Simulation summary

formula & space group & case & method & result & measured \\
\hline
monoclinic scandia & - & 6 GPa & HSE12s & calculated minimum direct band gap 6.025 eV & Sc2O3 (Ia-3) at ambient pressure: band gap 6.0 eV (approximate) \\
ReTa$_{3}$S$_{8}$ & P-6m2 & +3% biaxial strain in the (0001) plane & r2SCAN+D3(BJ) & perpendicular strain ε$_{⊥}$ along the (0001) normal -0.594 % & - \\